Relaxed structures from a DFT study of these cases:
- (2,4-dimethylpentadienyl)(ethylcyclopentadienyl)ruthenium adsorbed on hydroxylated monoclinic ZrO2(-111), with 4.5 bridging OH per nm²
- the reaction O-H* + Ru(EtCp)(dmpd) → O-Ru(EtCp)* + Hdmpd (Ru(EtCp)(dmpd) = (2,4-dimethylpentadienyl)(ethylcyclopentadienyl)ruthenium) on hydroxylated monoclinic ZrO2(-111), with 4.5 bridging OH per nm²
- the reaction O-H* + Ru(EtCp)(dmpd) → O-Ru(dmpd)* + EtCpH (Ru(EtCp)(dmpd) = (2,4-dimethylpentadienyl)(ethylcyclopentadienyl)ruthenium) on hydroxylated monoclinic ZrO2(-111), with 4.5 bridging OH per nm²

They can include metastable forms and reference structures, such as a clean host or a free molecule. Learned potentials proposed many of the starting structures, and made any amorphous part.

A slab (C14H32O78RuZr36), relaxed in r2SCAN+rVV10 with the first 45 atoms held:
161
Lattice="11.9703 0 0 -4.9808 11.1149 0 0 0 32.5" pbc="T T F"
H 0.136 2.003 6.001
H 6.455 5.707 6.001
H 0.808 9.414 6
H 7.439 2.71 6.131
H 1.79 6.416 6.131
H -3.862 10.115 6.135
O -0.314 2.757 6.399
O 6.005 6.461 6.4
O 0.357 10.167 6.4
O 7.946 3.331 6.665
O 2.297 7.037 6.664
O -3.355 10.739 6.665
O 10.665 0.424 7.316
O 5.014 4.129 7.315
O -0.636 7.834 7.316
O 4.15 0.677 7.63
O 8.146 0.699 7.563
Zr 9.684 2.355 7.648
O -1.501 4.382 7.631
O 2.496 4.404 7.561
Zr 4.033 6.059 7.648
O -3.154 8.109 7.562
O 4.819 8.087 7.63
Zr -1.617 9.764 7.648
Zr 3.741 2.632 8.046
Zr -1.91 6.337 8.046
Zr 4.411 10.042 8.046
Zr 6.226 0.108 8.101
Zr 0.575 3.813 8.1
Zr 6.894 7.518 8.101
O 1.75 2.014 8.175
O 8.07 5.719 8.178
O 2.42 9.424 8.178
Zr 0.501 0.4 8.405
Zr 6.821 4.106 8.405
Zr 1.17 7.811 8.405
O 5.89 2.14 8.743
O 0.24 5.845 8.743
O 6.559 9.55 8.743
O -0.659 2.231 9.026
O 5.661 5.936 9.027
O 0.01 9.641 9.027
O 8.57 3.07 9.241
O 2.919 6.775 9.241
O -2.731 10.48 9.24
O 3.798 3.01 9.989
O -1.852 6.721 9.986
O 4.466 10.424 9.993
O 6.69 0.197 10.324
O 1.037 3.898 10.314
O 7.351 7.609 10.318
O 0.242 0.317 10.545
O 6.561 4.018 10.545
O 0.912 7.725 10.546
Zr 5.564 2.029 10.845
Zr -0.087 5.734 10.844
Zr 6.223 9.447 10.856
O 4.248 0.464 11.009
O -1.405 4.17 11.004
O 4.913 7.874 11.017
Zr -0.282 2.34 11.168
Zr 6.037 6.045 11.165
Zr 0.39 9.752 11.17
Zr 8.621 3.56 11.258
Zr 2.967 7.257 11.263
Zr -2.68 10.967 11.258
O 9.743 1.731 11.42
O 4.09 5.427 11.414
O -1.556 9.136 11.421
Zr 8.436 0.156 11.601
Zr 2.775 3.862 11.585
Zr -2.876 7.57 11.578
O 1.78 1.873 11.883
O 8.094 5.586 11.875
O 2.447 9.282 11.889
O 7.307 1.996 12.118
O 1.648 5.692 12.111
O -3.994 9.408 12.105
O 4.544 2.88 12.444
O -1.112 6.582 12.439
O 5.21 10.297 12.46
O -0.21 2.858 13.187
O 6.09 6.525 13.192
O 0.441 10.249 13.197
O 8.988 3.687 13.39
O 3.336 7.343 13.392
O -2.302 11.073 13.396
O 8.087 0.044 13.711
O 2.451 3.752 13.693
O -3.202 7.459 13.682
Zr 1.529 1.778 14.019
Zr 7.844 5.491 14.018
Zr 2.196 9.182 14.021
O 0.266 0.182 14.248
Zr 7.764 2.091 14.313
O 6.589 3.886 14.268
Zr 2.114 5.785 14.331
O 0.934 7.585 14.256
Zr -3.541 9.496 14.311
Zr 4.6 3.258 14.384
Zr -1.053 6.968 14.376
Zr 5.264 10.676 14.427
O 9.839 1.554 14.717
Zr -1.349 3.557 14.766
O 4.186 5.215 14.816
Zr 4.972 7.244 14.775
O -1.463 8.927 14.802
O 6.519 8.878 14.809
Zr -0.679 10.945 14.787
O 5.844 1.493 14.876
O 0.188 5.198 14.867
O 3.321 1.757 15.123
O -2.332 5.475 15.122
O 3.995 9.142 15.084
O 0.376 2.55 15.762
O 6.712 6.275 15.771
O 1.068 9.968 15.769
O 8.658 3.125 16.04
O 2.981 6.843 16.04
O -2.678 10.535 16.04
H 0.879 3.147 16.326
H 7.225 6.925 16.263
H 1.6 10.608 16.256
H 1.855 0.177 16.437
H 8.205 3.881 16.433
H 2.528 7.607 16.416
H 11.348 0.687 16.746
C 5.72 11.067 17.21
H 8.759 1.055 17.342
C 9.312 0.147 17.546
H 7.064 9.319 17.626
C 6.082 9.764 17.71
H 4.674 7.061 18.025
C 3.86 10.088 18.195
C 4.934 9.151 18.292
H 2.857 9.933 18.565
C 4.873 7.762 18.846
H 5.858 7.498 19.242
Ru 5.528 11.056 19.367
H 2.804 7.712 19.503
H 9.589 2.605 19.62
H -3.644 10.843 19.75
C 3.805 7.568 19.915
C 10.282 1.944 20.136
C 0.499 0.25 20.208
H 3.846 6.559 20.326
H 0.704 1.292 20.406
H -0.74 2.412 20.36
H 7.664 1.535 20.504
H 3.938 8.283 20.73
H 7.729 8.741 20.675
C 9.675 1.018 21.038
C 6.707 10.575 21.107
C 8.204 1.098 21.345
C 7.147 9.187 21.484
C 5.423 11.016 21.548
H 7.775 0.118 21.562
H 6.305 8.531 21.71
H 4.854 10.306 22.144
H 8.033 1.745 22.211
H 7.796 9.225 22.365

A slab (C7H20O78RuZr36), relaxed in r2SCAN+rVV10 with the first 45 atoms held:
142
Lattice="11.9703 0 0 -4.9808 11.1149 0 0 0 32.5" pbc="T T F"
H 0.136 2.003 6.001
H 6.455 5.707 6.001
H 0.808 9.414 6
H 7.439 2.711 6.131
H 1.79 6.416 6.131
H -3.862 10.115 6.135
O -0.314 2.757 6.399
O 6.005 6.461 6.4
O 0.357 10.167 6.4
O 7.946 3.331 6.665
O 2.297 7.037 6.664
O -3.355 10.739 6.665
O 10.665 0.424 7.316
O 5.014 4.129 7.315
O -0.636 7.834 7.316
O 4.149 0.677 7.63
O 8.146 0.699 7.563
Zr 9.684 2.355 7.648
O -1.501 4.382 7.631
O 2.496 4.404 7.561
Zr 4.033 6.059 7.648
O -3.155 8.109 7.562
O 4.819 8.087 7.63
Zr -1.617 9.764 7.648
Zr 3.741 2.632 8.046
Zr -1.91 6.337 8.046
Zr 4.411 10.042 8.046
Zr 6.226 0.108 8.101
Zr 0.575 3.813 8.1
Zr 6.894 7.518 8.101
O 1.751 2.014 8.175
O 8.07 5.719 8.178
O 2.42 9.424 8.178
Zr 0.501 0.4 8.405
Zr 6.821 4.106 8.405
Zr 1.17 7.811 8.405
O 5.89 2.14 8.743
O 0.24 5.845 8.743
O 6.559 9.55 8.743
O -0.659 2.231 9.026
O 5.661 5.936 9.027
O 0.01 9.641 9.027
O 8.57 3.07 9.241
O 2.919 6.775 9.241
O -2.731 10.48 9.241
O 3.796 3.015 9.987
O -1.854 6.722 9.993
O 4.469 10.424 9.987
O 6.685 0.194 10.313
O 1.033 3.9 10.319
O 7.36 7.604 10.322
O 0.242 0.317 10.545
O 6.564 4.023 10.546
O 0.911 7.725 10.546
Zr 5.56 2.03 10.841
Zr 6.238 9.437 10.844
Zr -0.095 5.739 10.851
O 4.244 0.467 11.01
O -1.405 4.165 11.013
O 4.916 7.874 11.004
Zr -0.282 2.34 11.171
Zr 6.039 6.049 11.167
Zr 0.387 9.749 11.165
Zr 8.619 3.555 11.26
Zr 2.97 7.26 11.26
Zr -2.685 10.969 11.263
O 9.742 1.722 11.422
O 4.093 5.431 11.422
O -1.554 9.14 11.429
Zr 8.424 0.156 11.58
Zr 2.77 3.865 11.583
Zr -2.865 7.573 11.608
O 1.772 1.879 11.894
O 8.1 5.581 11.891
O 2.448 9.282 11.882
O 7.296 1.991 12.106
O 1.653 5.701 12.112
O -3.993 9.407 12.105
O 4.543 2.887 12.439
O 5.205 10.283 12.44
O -1.11 6.571 12.456
O -0.227 2.839 13.203
O 6.095 6.553 13.189
O 0.456 10.257 13.183
O 8.979 3.636 13.39
O 3.353 7.368 13.394
O -2.302 11.085 13.396
O 8.093 0.051 13.687
O 2.453 3.766 13.688
O -3.184 7.471 13.72
Zr 1.521 1.787 14.048
Zr 7.845 5.491 14.014
Zr 2.186 9.191 14.017
O 0.265 0.181 14.243
Zr 7.767 2.086 14.315
O 6.59 3.9 14.28
Zr 2.131 5.792 14.33
O 0.956 7.572 14.267
Zr 4.597 3.287 14.372
Zr -1.022 6.888 14.429
Zr -3.544 9.531 14.353
Zr 5.262 10.666 14.375
O -1.336 8.905 14.744
O 5.829 1.514 14.849
O 9.833 1.507 14.796
Zr -1.356 3.505 14.791
O 4.199 5.238 14.81
Zr 4.968 7.258 14.784
Zr -0.663 11.039 14.751
O 0.214 5.181 14.892
O 6.498 8.917 14.875
O 3.319 1.798 15.115
O -2.325 5.395 15.099
O 3.98 9.178 15.119
O 0.369 2.553 15.765
O 6.745 6.327 15.759
O 1.063 10.011 15.759
O 8.623 3.099 16.045
O 3.002 6.85 16.043
O -2.526 10.452 15.983
H 7.252 7.081 16.089
H 1.582 10.636 16.276
H 0.889 3.088 16.371
H 8.153 3.852 16.421
H 2.543 7.615 16.409
Ru -1.758 8.76 16.71
H -0.49 6.128 17.321
H 8.793 6.319 17.3
C -1.079 6.937 17.729
C -2.504 7.043 17.735
H 7.034 8.408 17.879
C -0.582 8.107 18.369
C -2.895 8.245 18.438
H 0.46 8.379 18.457
C 7.679 8.693 18.716
C -1.694 8.89 18.841
H -4.312 9.785 18.76
H -1.628 9.842 19.348
H 7.132 7.004 19.969
C 7.135 8.094 20.015
H 6.113 8.429 20.199
H 7.75 8.392 20.866

A slab (C7H22O78RuZr36), relaxed in r2SCAN+rVV10 with the first 45 atoms held:
144
Lattice="11.9703 0 0 -4.9808 11.1149 0 0 0 32.5" pbc="T T F"
H 0.136 2.003 6.001
H 6.455 5.707 6.001
H 0.808 9.414 6
H 7.439 2.71 6.131
H 1.79 6.416 6.131
H -3.862 10.115 6.135
O -0.314 2.757 6.399
O 6.005 6.461 6.4
O 0.357 10.167 6.4
O 7.946 3.331 6.665
O 2.297 7.037 6.664
O -3.355 10.739 6.665
O 10.665 0.424 7.316
O 5.014 4.129 7.315
O -0.636 7.834 7.316
O 4.15 0.677 7.63
O 8.146 0.699 7.563
Zr 9.684 2.355 7.648
O -1.501 4.382 7.631
O 2.496 4.404 7.561
Zr 4.033 6.059 7.648
O -3.154 8.109 7.562
O 4.819 8.087 7.63
Zr -1.617 9.764 7.648
Zr 3.741 2.632 8.046
Zr -1.91 6.337 8.046
Zr 4.411 10.042 8.046
Zr 6.226 0.108 8.101
Zr 0.575 3.813 8.1
Zr 6.894 7.518 8.101
O 1.75 2.014 8.175
O 8.07 5.719 8.178
O 2.42 9.424 8.178
Zr 0.501 0.4 8.405
Zr 6.821 4.106 8.405
Zr 1.17 7.811 8.405
O 5.89 2.14 8.743
O 0.24 5.845 8.743
O 6.559 9.55 8.743
O -0.659 2.231 9.026
O 5.661 5.936 9.027
O 0.01 9.641 9.027
O 8.57 3.07 9.241
O 2.919 6.775 9.241
O -2.731 10.48 9.24
O 3.789 2.995 10.001
O -1.845 6.723 9.99
O 4.457 10.42 9.981
O 6.678 0.201 10.308
O 1.039 3.892 10.334
O 7.347 7.59 10.304
O 0.248 0.325 10.539
O 6.561 4.017 10.547
O 0.914 7.717 10.543
Zr 5.553 2.029 10.85
Zr 6.229 9.438 10.841
Zr -0.091 5.737 10.861
O 4.241 0.462 11.043
O -1.399 4.178 11.03
O 4.92 7.874 11.052
Zr 0.401 9.738 11.125
Zr -0.28 2.337 11.174
Zr 6.042 6.034 11.169
Zr 8.617 3.567 11.26
Zr 2.974 7.243 11.258
Zr -2.693 10.951 11.284
O 9.731 1.751 11.397
O 4.079 5.414 11.399
O -1.541 9.143 11.442
Zr 8.428 0.177 11.576
Zr 2.772 3.846 11.615
Zr -2.875 7.576 11.576
O 1.774 1.849 11.927
O 8.108 5.589 11.885
O 2.466 9.275 11.864
O 7.3 2.003 12.118
O 1.651 5.687 12.132
O -4.006 9.395 12.06
O 5.243 10.407 12.402
O 4.549 2.88 12.474
O -1.093 6.62 12.46
O 0.508 10.287 13.131
O -0.232 2.788 13.207
O 6.062 6.416 13.187
O 8.983 3.674 13.401
O 3.33 7.354 13.398
O -2.41 11.034 13.484
O 8.101 0.039 13.677
O 2.427 3.717 13.73
O -3.177 7.468 13.672
Zr 7.819 5.495 14.04
Zr 2.234 9.168 14.009
Zr 1.5 1.758 14.08
Zr 7.802 2.098 14.331
Zr 2.089 5.775 14.346
O 0.92 7.614 14.276
Zr 4.594 3.242 14.42
O 6.594 3.878 14.359
Zr -1.077 7.029 14.407
O 6.329 8.819 14.436
Zr -3.628 9.401 14.418
Zr 5.239 10.65 14.36
O 0.283 0.13 14.621
Zr -0.566 10.96 14.645
O 9.829 1.522 14.791
Zr -1.351 3.587 14.784
O 0.15 5.219 14.803
O 4.169 5.19 14.805
Zr 4.959 7.235 14.771
O 5.874 1.48 14.855
O -1.46 9.078 14.879
O 3.332 1.671 15.139
O -2.334 5.51 15.119
O 3.962 9.193 15.161
O 6.742 6.406 15.739
O 1.11 9.99 15.726
O 0.337 2.618 15.792
O 8.717 3.167 16.048
O 2.98 6.838 16.025
H 7.264 7.148 16.117
H 1.633 10.655 16.188
H 0.046 1.835 16.273
O -3.77 8.769 16.344
H 8.27 3.928 16.436
H 2.533 7.593 16.424
H -0.928 6.848 17.16
H -0.074 8.443 17.361
H 3.129 0.291 17.577
H -0.435 10.259 17.604
C -0.897 7.812 17.682
Ru -2.692 8.819 17.883
C -1.445 10.464 17.952
H -1.949 5.656 18.876
C -1.307 7.693 19.057
C -1.83 10.149 19.304
H 1.769 0.662 19.493
C -1.582 6.338 19.646
C -1.633 8.843 19.824
H -0.657 5.906 20.042
C 2.388 0.029 20.132
H -2.314 6.38 20.453
H 3.082 0.69 20.66
H -2.069 8.651 20.8
H -3.233 10.659 20.87

A slab (C7H22O78RuZr36), relaxed in r2SCAN+rVV10 with the first 45 atoms held:
144
Lattice="11.9703 0 0 -4.9808 11.1149 0 0 0 32.5" pbc="T T F"
H 0.136 2.003 6.001
H 6.455 5.707 6.001
H 0.808 9.414 6
H 7.439 2.71 6.131
H 1.79 6.416 6.131
H -3.862 10.115 6.135
O -0.314 2.757 6.399
O 6.005 6.461 6.4
O 0.357 10.167 6.4
O 7.946 3.331 6.665
O 2.297 7.037 6.664
O -3.355 10.739 6.665
O 10.665 0.424 7.316
O 5.014 4.129 7.315
O -0.636 7.834 7.316
O 4.15 0.677 7.63
O 8.146 0.699 7.563
Zr 9.684 2.355 7.648
O -1.501 4.382 7.631
O 2.496 4.404 7.561
Zr 4.033 6.059 7.648
O -3.154 8.109 7.562
O 4.819 8.087 7.63
Zr -1.617 9.764 7.648
Zr 3.741 2.632 8.046
Zr -1.91 6.337 8.046
Zr 4.411 10.042 8.046
Zr 6.226 0.108 8.101
Zr 0.575 3.813 8.1
Zr 6.894 7.518 8.101
O 1.75 2.014 8.175
O 8.07 5.719 8.178
O 2.42 9.424 8.178
Zr 0.501 0.4 8.405
Zr 6.821 4.106 8.405
Zr 1.17 7.811 8.405
O 5.89 2.14 8.743
O 0.24 5.845 8.743
O 6.559 9.55 8.743
O -0.659 2.231 9.026
O 5.661 5.936 9.027
O 0.01 9.641 9.027
O 8.57 3.07 9.241
O 2.919 6.775 9.241
O -2.731 10.48 9.24
O 3.791 2.993 10.001
O -1.842 6.716 9.985
O 4.457 10.426 9.984
O 6.683 0.21 10.315
O 1.038 3.888 10.336
O 7.342 7.589 10.296
O 0.244 0.323 10.539
O 6.557 4.013 10.543
O 0.916 7.719 10.543
Zr 5.555 2.03 10.85
Zr 6.23 9.439 10.842
Zr -0.095 5.738 10.866
O 4.241 0.462 11.042
O -1.397 4.175 11.033
O 4.917 7.876 11.052
Zr 0.403 9.74 11.122
Zr -0.281 2.333 11.178
Zr 6.04 6.033 11.164
Zr 8.619 3.579 11.261
Zr 2.975 7.246 11.255
Zr -2.695 10.945 11.292
O 9.727 1.759 11.409
O 4.076 5.411 11.401
O -1.536 9.141 11.439
Zr 8.432 0.181 11.582
Zr 2.769 3.838 11.61
Zr -2.875 7.577 11.559
O 1.771 1.844 11.923
O 8.09 5.588 11.878
O 2.469 9.279 11.866
O 7.311 2.025 12.133
O 1.651 5.682 12.129
O -4.012 9.389 12.057
O 5.248 10.412 12.412
O 4.544 2.871 12.473
O -1.095 6.612 12.459
O 0.514 10.292 13.124
O -0.249 2.745 13.221
O 6.057 6.428 13.182
O 9.017 3.75 13.438
O 3.308 7.351 13.395
O -2.418 11.024 13.482
O -3.162 7.456 13.621
O 8.1 0.048 13.682
O 2.41 3.7 13.723
Zr 2.222 9.177 14.013
Zr 1.497 1.725 14.077
Zr 7.789 5.529 14.054
Zr 7.795 2.116 14.33
O 6.59 3.886 14.329
Zr 2.074 5.761 14.314
O 0.915 7.607 14.272
Zr 4.587 3.239 14.414
Zr -1.073 7.065 14.416
Zr 5.234 10.651 14.37
O 6.301 8.809 14.453
Zr -3.656 9.334 14.464
Zr -0.569 10.966 14.633
O 0.286 0.094 14.684
O 0.099 5.192 14.743
O 9.823 1.531 14.799
Zr -1.351 3.582 14.805
O 4.14 5.185 14.779
Zr 4.925 7.225 14.774
O 5.884 1.496 14.858
O -1.442 9.102 14.899
O 3.335 1.666 15.136
O 3.941 9.196 15.167
O -2.411 5.658 15.31
O 6.65 6.38 15.73
O 1.085 9.996 15.727
O 0.359 2.598 15.773
O 8.718 3.191 16.05
O 2.943 6.815 16.015
H 7.214 7.171 16.013
O -3.676 8.33 16.172
H 1.611 10.646 16.204
H 0.09 1.833 16.295
H 8.302 3.967 16.447
H 2.486 7.565 16.414
H 0.202 6.45 16.772
Ru -2.513 7.1 17.196
H -0.153 4.28 17.3
C -0.444 6.893 17.531
H -0.016 7.8 17.941
H -1.652 3.811 18.148
C -0.763 4.446 18.187
C -1.097 5.901 18.339
H -2.915 9.517 18.427
C -2.255 8.667 18.579
H -1.215 8.93 18.721
H -0.153 4.113 19.034
C -2.206 6.244 19.144
C -2.845 7.535 19.201
H 7.155 8.38 19.23
H 9.201 5.411 19.559
H 7.19 6.641 19.57
C 7.715 7.585 19.724
H 7.723 7.8 20.797

A slab (C7H20O78RuZr36), relaxed in r2SCAN+rVV10 with the first 45 atoms held:
142
Lattice="11.9703 0 0 -4.9808 11.1149 0 0 0 32.5" pbc="T T F"
H 0.136 2.003 6.001
H 6.455 5.707 6.001
H 0.808 9.414 6
H 7.439 2.711 6.131
H 1.79 6.416 6.131
H -3.862 10.115 6.135
O -0.314 2.757 6.399
O 6.005 6.461 6.4
O 0.357 10.167 6.4
O 7.946 3.331 6.665
O 2.297 7.037 6.664
O -3.355 10.739 6.665
O 10.665 0.424 7.316
O 5.014 4.129 7.315
O -0.636 7.834 7.316
O 4.149 0.677 7.63
O 8.146 0.699 7.563
Zr 9.684 2.355 7.648
O -1.501 4.382 7.631
O 2.496 4.404 7.561
Zr 4.033 6.059 7.648
O -3.155 8.109 7.562
O 4.819 8.087 7.63
Zr -1.617 9.764 7.648
Zr 3.741 2.632 8.046
Zr -1.91 6.337 8.046
Zr 4.411 10.042 8.046
Zr 6.226 0.108 8.101
Zr 0.575 3.813 8.1
Zr 6.894 7.518 8.101
O 1.751 2.014 8.175
O 8.07 5.719 8.178
O 2.42 9.424 8.178
Zr 0.501 0.4 8.405
Zr 6.821 4.106 8.405
Zr 1.17 7.811 8.405
O 5.89 2.14 8.743
O 0.24 5.845 8.743
O 6.559 9.55 8.743
O -0.659 2.231 9.026
O 5.661 5.936 9.027
O 0.01 9.641 9.027
O 8.57 3.07 9.241
O 2.919 6.775 9.241
O -2.731 10.48 9.241
O 3.796 3.015 9.987
O -1.854 6.722 9.993
O 4.469 10.424 9.987
O 6.685 0.194 10.313
O 1.033 3.901 10.319
O 7.36 7.604 10.322
O 0.242 0.317 10.545
O 6.564 4.023 10.546
O 0.911 7.725 10.546
Zr 5.56 2.03 10.841
Zr 6.238 9.436 10.844
Zr -0.095 5.74 10.851
O 4.244 0.467 11.01
O -1.405 4.165 11.013
O 4.916 7.874 11.004
Zr -0.282 2.34 11.171
Zr 6.04 6.049 11.167
Zr 0.387 9.749 11.165
Zr 8.62 3.554 11.26
Zr 2.97 7.26 11.26
Zr -2.685 10.969 11.263
O 9.742 1.722 11.421
O 4.093 5.431 11.421
O -1.554 9.14 11.429
Zr 8.424 0.156 11.579
Zr 2.77 3.865 11.583
Zr -2.864 7.572 11.608
O 1.772 1.879 11.894
O 8.101 5.581 11.892
O 2.448 9.282 11.882
O 7.296 1.991 12.106
O 1.654 5.701 12.113
O -3.993 9.406 12.105
O 4.543 2.886 12.44
O 5.205 10.283 12.44
O -1.109 6.572 12.456
O -0.226 2.839 13.202
O 6.096 6.552 13.19
O 0.456 10.258 13.182
O 8.98 3.636 13.39
O 3.353 7.368 13.395
O -2.302 11.085 13.396
O 8.094 0.051 13.687
O 2.453 3.765 13.688
O -3.183 7.47 13.721
Zr 1.521 1.787 14.048
Zr 7.846 5.491 14.014
Zr 2.186 9.191 14.017
O 0.264 0.181 14.241
Zr 7.768 2.086 14.315
O 6.59 3.9 14.279
Zr 2.131 5.792 14.33
O 0.957 7.572 14.268
Zr 4.597 3.286 14.372
Zr -1.022 6.889 14.43
Zr -3.544 9.53 14.353
Zr 5.262 10.666 14.375
O -1.335 8.906 14.743
O 5.829 1.514 14.849
O 9.833 1.508 14.796
Zr -1.355 3.505 14.791
O 4.199 5.237 14.809
Zr 4.969 7.258 14.784
Zr -0.663 11.039 14.751
O 0.215 5.18 14.891
O 6.497 8.916 14.873
O 3.319 1.797 15.116
O -2.324 5.394 15.099
O 3.98 9.178 15.12
O 0.369 2.552 15.765
O 6.745 6.326 15.76
O 1.064 10.012 15.758
O 8.623 3.099 16.045
O 3.005 6.85 16.044
O -2.531 10.448 15.983
H 7.254 7.077 16.094
H 1.583 10.64 16.271
H 0.89 3.085 16.373
H 8.152 3.852 16.42
H 2.548 7.616 16.41
Ru -1.754 8.759 16.708
H -0.464 6.135 17.306
H 8.816 6.31 17.304
C -1.056 6.94 17.719
C -2.482 7.036 17.736
H 7.05 8.387 17.9
C -0.562 8.111 18.358
C -2.875 8.233 18.447
H 0.48 8.386 18.444
C 7.698 8.67 18.736
C -1.674 8.884 18.842
H -4.301 9.761 18.79
H -1.61 9.834 19.353
H 7.174 6.964 19.976
C 7.166 8.054 20.032
H 6.142 8.377 20.223
H 7.781 8.35 20.883

A slab (C7H20O78RuZr36), relaxed in r2SCAN+rVV10 with the first 45 atoms held:
142
Lattice="11.9703 0 0 -4.9808 11.1149 0 0 0 32.5" pbc="T T F"
H 0.136 2.003 6.001
H 6.455 5.707 6.001
H 0.808 9.414 6
H 7.439 2.71 6.131
H 1.79 6.416 6.131
H -3.862 10.115 6.135
O -0.314 2.757 6.399
O 6.005 6.461 6.4
O 0.357 10.167 6.4
O 7.946 3.331 6.665
O 2.297 7.037 6.664
O -3.355 10.739 6.665
O 10.665 0.424 7.316
O 5.014 4.129 7.315
O -0.636 7.834 7.316
O 4.15 0.677 7.63
O 8.146 0.699 7.563
Zr 9.684 2.355 7.648
O -1.501 4.382 7.631
O 2.496 4.404 7.561
Zr 4.033 6.059 7.648
O -3.154 8.109 7.562
O 4.819 8.087 7.63
Zr -1.617 9.764 7.648
Zr 3.741 2.632 8.046
Zr -1.91 6.337 8.046
Zr 4.411 10.042 8.046
Zr 6.226 0.108 8.101
Zr 0.575 3.813 8.1
Zr 6.894 7.518 8.101
O 1.75 2.014 8.175
O 8.07 5.719 8.178
O 2.42 9.424 8.178
Zr 0.501 0.4 8.405
Zr 6.821 4.106 8.405
Zr 1.17 7.811 8.405
O 5.89 2.14 8.743
O 0.24 5.845 8.743
O 6.559 9.55 8.743
O -0.659 2.231 9.026
O 5.661 5.936 9.027
O 0.01 9.641 9.027
O 8.57 3.07 9.241
O 2.919 6.775 9.241
O -2.731 10.48 9.241
O 3.796 3.015 9.988
O -1.853 6.721 9.993
O 4.468 10.425 9.986
O 6.685 0.195 10.313
O 1.033 3.901 10.32
O 7.359 7.603 10.322
O 0.241 0.318 10.545
O 6.564 4.023 10.546
O 0.911 7.724 10.546
Zr 5.56 2.03 10.841
Zr 6.236 9.437 10.843
Zr -0.094 5.739 10.852
O 4.244 0.467 11.009
O -1.406 4.166 11.013
O 4.916 7.873 11.005
Zr -0.282 2.34 11.171
Zr 6.04 6.049 11.168
Zr 0.387 9.749 11.164
Zr 8.619 3.556 11.261
Zr 2.971 7.259 11.26
Zr -2.685 10.971 11.262
O 9.742 1.723 11.423
O 4.093 5.43 11.422
O -1.554 9.14 11.43
Zr 8.423 0.157 11.579
Zr 2.771 3.864 11.584
Zr -2.864 7.571 11.606
O 1.772 1.88 11.894
O 8.1 5.582 11.893
O 2.447 9.282 11.882
O 7.296 1.993 12.106
O 1.654 5.7 12.115
O -3.994 9.406 12.1
O 4.543 2.885 12.441
O 5.202 10.282 12.437
O -1.108 6.572 12.457
O -0.226 2.841 13.203
O 6.095 6.55 13.192
O 0.456 10.26 13.181
O 8.98 3.639 13.391
O 3.353 7.367 13.395
O -2.303 11.085 13.396
O 8.093 0.052 13.686
O 2.453 3.762 13.691
O -3.183 7.473 13.719
Zr 1.52 1.787 14.048
Zr 7.845 5.493 14.019
Zr 2.187 9.19 14.016
O 0.259 0.184 14.228
Zr 7.768 2.088 14.315
O 6.589 3.9 14.282
Zr 2.132 5.792 14.331
O 0.958 7.572 14.274
Zr -3.555 9.53 14.341
Zr 4.597 3.282 14.375
Zr -1.022 6.891 14.431
Zr 5.257 10.668 14.372
O -1.331 8.911 14.746
Zr -0.662 11.032 14.749
O 5.829 1.511 14.849
O 9.831 1.51 14.795
Zr -1.356 3.508 14.791
O 4.199 5.234 14.809
Zr 4.97 7.258 14.786
O 0.213 5.181 14.891
O 6.492 8.918 14.862
O 3.318 1.789 15.122
O -2.326 5.399 15.104
O 3.978 9.178 15.119
O 0.368 2.549 15.765
O 6.745 6.329 15.762
O 1.075 10.017 15.756
O 8.627 3.102 16.045
O 3.009 6.849 16.044
O -2.567 10.429 15.983
H 7.255 7.071 16.117
H 1.597 10.658 16.251
H 0.888 3.08 16.376
H 8.159 3.857 16.421
H 2.556 7.617 16.41
Ru -1.768 8.754 16.708
H -0.51 6.107 17.261
H 8.784 6.348 17.452
C -1.049 6.935 17.701
C -2.468 7.066 17.82
H 2.258 0.262 18.286
C -0.482 8.103 18.277
H 0.568 8.36 18.279
C -2.764 8.276 18.542
H -3.752 8.638 18.782
C -1.535 8.934 18.822
H -0.42 10.703 19.099
C 2.476 0.096 19.343
C -1.332 10.25 19.502
H 2.701 1.055 19.813
H -3.405 10.818 19.818
H -1.133 10.069 20.566
